Computed values

Compound & Case & Functional & Remark & Result \\
\hline
amorphous In-Ga-Zn-O (In:Ga:Zn = 5:1:6) & Zn atom (bonded to 5 O; 3.97 Å from the defect) at interstitial H (charge +1; as a hydroxyl; nearest metals Zn at 2.5 Å, Zn at 2.5 Å, Zn at 2.5 Å, Zn at 2.6 Å and Zn at 2.8 Å) & LAK on r2SCAN geometries & such values missed their lab check; a learned potential made the glass; includes a lasting rearrangement of the glass; the sign means little, as η is near 1 & ⁶⁷Zn NQCC (C_Q) -24.9 MHz \\
amorphous In-Ga-Zn-O (In:Ga:Zn = 1:2:1) & Zn atom (neighbours O at 1.94, 2.00 and 2.13 Å; H at 1.54 Å; nearest metal Zn at 2.83 Å; 1.54 Å from the defect) at an O vacancy with one H 3.9 Å away (charge -1; as H on metal; the missing O was bonded to 2 Ga and 1 Zn; the metals nearest to the vacant site are Ga at 1.3 Å, Ga at 2.1 Å, In at 2.1 Å, Ga at 3.3 Å and Ga at 3.4 Å) & LAK on r2SCAN geometries & such values missed their lab check; a learned potential made the glass; metals trap two of the electrons, and in HSE06 such forms are almost never as stable as charge +1; the sign means little, as η is near 1 & ⁶⁷Zn NQCC (C_Q) 27.6 MHz; quadrupolar asymmetry parameter η$_Q$ 1 \\
amorphous In-Ga-Zn oxide (In:Ga:Zn = 3:1:1) & Zn atom (bonded to 4 O; 2.78 Å from the defect) at an O vacancy holding one H (charge +1; as H on metal; the missing O was bonded to 3 In; nearest metals In at 2.0 Å, In at 2.1 Å, In at 2.3 Å, Zn at 2.8 Å and Ga at 3.3 Å) & LAK on r2SCAN geometries & such values missed their lab check; a learned potential made the glass; includes a lasting rearrangement of the glass & ⁶⁷Zn NQCC (C_Q) 20.8 MHz \\
amorphous ternary oxide containing gallium and zinc in a mole ratio of 1 to 1 & Zn atom (bonded to 4 O; 3.53 Å from the defect) at interstitial H (charge -1; as a hydroxyl; nearest metals Zn at 2.4 Å, Ga at 2.5 Å, Ga at 2.6 Å, Zn at 2.6 Å and Ga at 2.9 Å) & HSE06 on r2SCAN geometries & such values missed their lab check; a learned potential made the glass; metals trap two of the electrons & ⁶⁷Zn NQCC (C_Q) 24.6 MHz \\
amorphous Ga-Zn oxide (Ga:Zn = 1:2) & Zn atom (bonded to 4 O at 1.93 to 2.02 Å), defect-free, quenched sample 7 & HSE06 on r2SCAN geometries & such values missed their lab check; a learned potential made the glass & ⁶⁷Zn NQCC (C_Q) -15.1 MHz \\
amorphous ternary oxide containing indium and zinc in a mole ratio of 1 to 3 & Zn atom (with a share of the trapped electrons; neighbours O at 1.97, 2.00 and 2.09 Å; nearest metal Zn at 2.57 Å; 1.78 Å from the defect) at an O vacancy (charge 0; the missing O was bonded to 1 In and 3 Zn; nearest metals Zn at 1.6 Å, Zn at 1.8 Å, Zn at 1.8 Å, In at 2.6 Å and Zn at 3.1 Å) & r2SCAN meta-GGA & such values missed their lab check; a learned potential made the glass & ⁶⁷Zn NQCC (C_Q) 12.7 MHz; quadrupolar asymmetry parameter η$_Q$ 0.43 \\
amorphous In-Ga-Zn-O (In:Ga:Zn = 2:3:1) & Zn atom (bonded to 4 O; 3.26 Å from the defect) at an O vacancy holding one H (charge +1; as H on metal; the missing O was bonded to 2 Ga and 1 Zn; nearest metals Ga at 1.7 Å, Ga at 1.7 Å, Zn at 2.6 Å, Ga at 3.5 Å and Zn at 3.5 Å) & r2SCAN meta-GGA & such values missed their lab check; a learned potential made the glass; includes a lasting rearrangement of the glass; the sign means little, as η is near 1 & ⁶⁷Zn NQCC (C_Q) 29.5 MHz; quadrupolar asymmetry parameter η$_Q$ 0.91 \\
amorphous ternary oxide containing gallium and zinc in a mole ratio of 1 to 5 & Zn atom (bonded to 4 O; 2.75 Å from the defect) at an O vacancy holding one H (charge +1; as H on metal; the missing O was bonded to 1 Ga and 2 Zn; nearest metals Zn at 1.7 Å, Zn at 1.9 Å, Ga at 2.4 Å, Zn at 2.8 Å and Zn at 2.8 Å) & r2SCAN meta-GGA & such values missed their lab check; a learned potential made the glass & ⁶⁷Zn NQCC (C_Q) -14.6 MHz; quadrupolar asymmetry parameter η$_Q$ 0.63 \\
amorphous In-Ga-Zn-O (In:Ga:Zn = 1:4:1) & Zn atom (bonded to 4 O; 2.31 Å from the defect) at an O vacancy (charge 0; the missing O was bonded to 1 In, 1 Ga and 1 Zn; nearest metals In at 2.3 Å, Zn at 2.3 Å, Ga at 2.6 Å, Ga at 2.6 Å and Zn at 3.2 Å) & LAK on r2SCAN geometries & such values missed their lab check; a learned potential made the glass; it may ionize in a larger cell; includes a lasting rearrangement of the glass; the sign means little, as η is near 1 & ⁶⁷Zn NQCC (C_Q) 16.0 MHz \\
amorphous In-Ga-Zn oxide (In:Ga:Zn = 10:1:1) & Zn atom (bonded to 4 O and 1 H; to 4 O without the defect; 1.87 Å from the defect) at an O vacancy holding two H (charge +2; as one H on metal and a hydroxyl; the missing O was bonded to 2 Ga and 1 Zn; nearest metals Ga at 1.8 Å, Zn at 1.9 Å, Ga at 2.8 Å, Ga at 3.2 Å and In at 3.5 Å) & HSE06 on r2SCAN geometries & such values missed their lab check; a learned potential made the glass & ⁶⁷Zn NQCC (C_Q) 5.8 MHz \\
reduced-density amorphous InGaZnO$_4$ (ρ = 4.75 g cm⁻³) & Zn atom (bonded to 3 O; to 5 O without the defect; 2.73 Å from the defect) at an O vacancy holding one H (charge -1; as H on metal; the missing O was bonded to 2 In, 1 Ga and 1 Zn; nearest metals In at 1.7 Å, Ga at 2.0 Å, In at 2.4 Å, Zn at 2.7 Å and Zn at 3.4 Å) & HSE06 on r2SCAN geometries & such values missed their lab check; a learned potential made the glass; it may ionize in a larger cell; metals trap two of the electrons, and in HSE06 such forms are almost never as stable as charge +1; the sign means little, as η is near 1 & ⁶⁷Zn NQCC (C_Q) -47.1 MHz \\
amorphous In-Ga-Zn oxide (In:Ga:Zn = 3:2:1) & Zn atom (bonded to 4 O at 1.93 to 2.05 Å), defect-free, quenched sample 7 & r2SCAN meta-GGA & such values missed their lab check; a learned potential made the glass & ⁶⁷Zn NQCC (C_Q) 30.9 MHz; quadrupolar asymmetry parameter η$_Q$ 0.65 \\
amorphous ternary oxide containing indium and zinc in a mole ratio of 1 to 2 & Zn atom (bonded to 4 O and 1 H; to 4 O without the defect; 1.93 Å from the defect) at interstitial H (charge -1; as H on metal; nearest metals Zn at 1.9 Å, In at 1.9 Å, Zn at 1.9 Å, Zn at 3.2 Å and Zn at 3.2 Å) & r2SCAN meta-GGA & such values missed their lab check; a learned potential made the glass; usually not the lowest form at this charge; includes a lasting rearrangement of the glass; the sign means little, as η is near 1 & ⁶⁷Zn NQCC (C_Q) 30.9 MHz; quadrupolar asymmetry parameter η$_Q$ 0.91 \\
amorphous In-Ga-Zn-O (In:Ga:Zn = 2:1:3) & Zn atom (bonded to 4 O; 3.23 Å from the defect) at an O vacancy holding one H (charge -1; as H on metal; the missing O was bonded to 1 In and 2 Zn; nearest metals Zn at 1.2 Å, In at 1.8 Å, Zn at 2.0 Å, Zn at 3.2 Å and Zn at 3.3 Å) & HSE06 on r2SCAN geometries & such values missed their lab check; a learned potential made the glass; it may ionize in a larger cell; metals trap two of the electrons, and in HSE06 such forms are almost never as stable as charge +1; the sign means little, as η is near 1 & ⁶⁷Zn NQCC (C_Q) 11.0 MHz \\
amorphous ternary oxide containing indium and zinc in a mole ratio of 2 to 1 & Zn atom (bonded to 4 O; 3.94 Å from the defect) at interstitial H (charge -1; as a hydroxyl; nearest metals Zn at 2.3 Å, Zn at 2.4 Å, Zn at 2.7 Å, In at 2.7 Å and In at 3.0 Å) & HSE06 on r2SCAN geometries & such values missed their lab check; a learned potential made the glass; it may ionize in a larger cell; metals trap two of the electrons, and in HSE06 such forms are almost never as stable as charge +1 & ⁶⁷Zn NQCC (C_Q) 23.3 MHz \\
amorphous In-Ga-Zn oxide (In:Ga:Zn = 1:3:2) & Zn atom (bonded to 4 O; 3.93 Å from the defect) at an O vacancy holding two H (charge +2; as one H on metal and a hydroxyl; the missing O was bonded to 1 Ga and 3 Zn; nearest metals Zn at 1.8 Å, Zn at 1.9 Å, Ga at 2.2 Å, Zn at 2.9 Å and Ga at 3.3 Å) & LAK on r2SCAN geometries & such values missed their lab check; a learned potential made the glass & ⁶⁷Zn NQCC (C_Q) -6.8 MHz \\